DFT results

Within RPBE//rev-vdW-DF2, the reaction CCHCO* → CCHC* + O* on Ir(100) (remark: not checked against measurements) is found to have a reaction energy at infinite separation of the adsorbed species of 0.97 eV. Within optB88-vdW//rev-vdW-DF2, the surface reaction MoO2(CH3)I_ads → MoO2I_ads + CH3_ads over Mo(111) (remark: this method puts whole depositions too far uphill; a pose with a barely broken bond is lower) is found to have a reaction energy at infinite separation of the adsorbed species of -0.37 eV. Within optB88-vdW//rev-vdW-DF2, hydrogen transfer to the surface (SiH3CH3* → SiH2CH3* + H*) on Si-terminated TaSi2(10-12) with an initial Si adatom density of 11.8 nm⁻² (1.53 nm² cell) (remark: not checked against measurements) is found to have a reaction energy at infinite separation of the adsorbed species of -1.10 eV. Within rev-vdW-DF2, the reaction O3* → O2* + O* on Rh(111) precovered with 9.9 O per nm² (1.01 nm² cell) (remark: not checked against measurements; the layer rearranges into a higher form than its reference, and a lower one may exist; it may split as it lands; the search may have missed a lower arrangement of the layer) is found to have a reaction energy at infinite separation of the adsorbed species of -1.57 eV. Within RPBE//r²SCAN+rVV10, the etch step *OH + *OH → *O + H2O(g) (H2O forming from OH and a neighbouring OH; once the site has reacted with 2 HBr) on clean RuO2(110) surface (1.18 nm² cell) (remark: not checked against measurements; its electronic state is in doubt; r2SCAN+rVV10's magnetism here may be an artefact; the initial surface may have a lower form) is found to have a ΔE_rxn (to separated products) of 1.92 eV and a reaction energy with the products still adsorbed of 0.82 eV. Within ωB97M-V//r²SCAN+rVV10, the ligand transfer F* + B(NMe2)3 → NMe2* + BF(NMe2)2, which hands NMe2 to a top Li atom (originally bonded to 5 F) on LiF(100) surface (1.18 nm² cell) (remark: not checked against measurements; a surface atom is also pulled from its site) is found to have an energy of reaction from the isolated reactants to the adsorbed products, without desorption of 2.29 eV. Within r²SCAN+rVV10, the reaction Si-O + H2 → Si-H + H-O of one molecule with one Si-O bond in Si30B8O72 model of borosilicate glass with four B for every 15 Si (at one 1.62 Å bond picked for a low transition state, with the attacked Si bonded to 4 O, and the leaving O to 1 B and 1 Si at an angle of 136° to the bond) (remark: this method missed its lab check on reaction energies; the glass is a bond-switching model) is found to have an energy of the product minus that of the free molecule plus the empty glass of 0.86 eV. the surface reaction MoN(PF3)3(ads) → MoN(PF3)2(ads) + PF3(ads) on Mo/N-terminated β-Mo2N(001) was studied in optB88-vdW//rev-vdW-DF2 (remark: this method puts whole depositions too far uphill; the program warned about an electronic state), where its reaction energy at infinite separation of the adsorbed species equals -0.09 eV. The reaction O-Ti(OiPr)3* → O-TiH(OiPr)2* + Me2C=O (β-hydride elimination; following O-H* + Ti(OiPr)4 → O-Ti(OiPr)3* + iPrOH; the grafted Ti is bonded to one O and one OH of the surface) on hydroxylated anatase TiO2(001) with 4.7 terminal OH/nm² (1.28 nm² cell) was studied in rev-vdW-DF2//r²SCAN+rVV10 (remark: not checked against measurements), where its reaction energy with products at infinite separation equals 2.53 eV, its overall reaction energy to separated products, best site found equals 2.04 eV, its ΔE_r to the adsorbed product state, prior to desorption equals 1.94 eV and its desorption energy of the gaseous product equals 0.59 eV. HfNI* → HfI* + N* on the Hf/N-terminated HfN(100) surface was studied in rev-vdW-DF2 (remark: this method puts whole depositions too far uphill), where its reaction energy at infinite separation of the adsorbed species equals 2.90 eV. Within RPBE//rev-vdW-DF2, Al(N(CH3)2)3* + CuI* → Al(N(CH3)2)3I* + Cu* on Al/Cu-terminated η2-CuAl(001), axes b < c < a (remark: this method puts whole depositions too far uphill) is found to have a reaction energy at infinite separation of the adsorbed species of 0.76 eV. the reaction CH2C(O)CHCCH* → CH2C(O)CHCC* + H* on Al-terminated NiAl(100) was studied in optB88-vdW//rev-vdW-DF2 (remark: not checked against measurements), where its reaction energy at infinite separation of the adsorbed species equals 0.32 eV. Within r²SCAN+rVV10//rev-vdW-DF2, the surface reaction CH3N(C)CH(O)CHN(C)CH3_ads → CH3N(C)CHCHO_ads + CH3NC_ads over Co(0001) (remark: not checked against measurements) is found to have a reaction energy at infinite separation of the adsorbed species of -0.47 eV. Within HSE06-D3(BJ)//r²SCAN+rVV10 with a ωB97M-V cluster correction, the etch step (*Ge)SiF3 → *GeF + SiF2(g) (SiF2 leaving) on (111)-oriented germanium in which every top surface atom carries one H atom (1.25 nm² cell) (remark: not checked against measurements) is found to have an energy change to the adsorbed products prior to desorption of 2.44 eV. MeCp–SiH2 bond breaking, cyclo[C(CH3)(SiH2)CHCHCHCH]* → (MeCp)* + SiH2*, on Si-terminated ZrSi2 (021) (lattice parameters c < a < b) was studied in rev-vdW-DF2 (remark: not checked against measurements), where its reaction energy at infinite separation of the adsorbed species equals -0.42 eV. Within rev-vdW-DF2, the surface reaction SiH3CH3(a) → CH3(a) + SiH3(a) on Si-terminated NiSi2(111) with Cl preadsorbed at 9.5 atoms nm⁻² (1.15 nm² cell) (remark: not checked against measurements; the surface itself rearranges; the layer rearranges into a higher form than its reference, and a lower one may exist) is found to have a reaction energy at infinite separation of the adsorbed species of 1.07 eV. The reaction In-O + HCl → In-Cl + H-O of one molecule with one In-O bond in non-crystalline InGaZnO4 (at one 2.12 Å bond picked for a low transition state, with the attacked In bonded to 6 O, and the leaving O to 1 Zn and 2 In at angles of 116° and 138° to the bond) was studied in r²SCAN on r²SCAN+rVV10 geometries (remark: the same calculation in r2SCAN+rVV10 missed its lab check on reaction energies; a learned potential made the glass; other bonds change too; the search is unsure in glasses with a metal; the molecule falls apart with no barrier), where its energy of the product minus that of the free molecule plus the empty glass equals -0.02 eV. dissociation of adsorbed Si3H8 into adsorbed SiH3SiH2 and SiH3 on the Si-terminated (111) surface of C54 TiSi2 carrying 3.7 N(CH3)2 per nm² (1.36 nm² cell) was studied in optB88-vdW//rev-vdW-DF2 (remark: not checked against measurements; an adsorbed state may be short-lived; it may split as it lands), where its reaction energy at infinite separation of the adsorbed species equals 0.12 eV. Within optB88-vdW//rev-vdW-DF2, the reaction N2H4* → 2 NH2* on Ru(0001) precovered with 9.8 CO per nm² (1.02 nm² cell) (remark: not checked against measurements) is found to have a reaction energy at infinite separation of the adsorbed species of -1.10 eV. The etch step HF(g) → F (on 1 Zn) + H (on 1 S), with the surface's Zn-S parted (HF splitting its H-F bond, starting over Zn and S) on zinc-blende-structure ZnS(110), clean (1.22 nm² cell) was studied in HSE06-D3(BJ)//r²SCAN+rVV10 (remark: not checked against measurements; the product is barely a minimum), where its reaction energy from the separated reactants to the product equals 0.44 eV. Si2H6* → 2 SiH3* over Co–Si-terminated CoSi(100) bearing 3.4 CO per nm² (1.17 nm² cell) was studied in optB88-vdW//rev-vdW-DF2 (remark: not checked against measurements; it may split as it lands), where its reaction energy at infinite separation of the adsorbed species equals -0.26 eV. Within HSE06-D3(BJ)//r²SCAN+rVV10, the reaction 2 N (adatoms) → N2(g) (desorption of a group V dimer) at two adatoms in neighbouring hollows (bare N and bare N) on clean GaN(0001) with N adatoms, strained by −3.0% in its plane (not counting the cost of moving one adatom there from the 2×2 pattern, 0.99 nm² cell) (remark: not checked against measurements) is found to have a reaction energy with products at infinite separation of 0.31 eV. AlH2Cl(ads) → AlHCl(ads) + H(ads) on Al-terminated Ni2Al3(10-11) was studied in r²SCAN+rVV10//rev-vdW-DF2 (remark: this method puts whole depositions too far uphill), where its reaction energy at infinite separation of the adsorbed species equals -0.03 eV. Within rev-vdW-DF2, the Pt(acac)2* + O* → Pt(acac)* + CH3C(O)2CHC(CH3)O* step on platinum (111) (acac: acetylacetonate) (remark: this method puts whole depositions too far uphill) is found to have a reaction energy at infinite separation of the adsorbed species of 0.71 eV.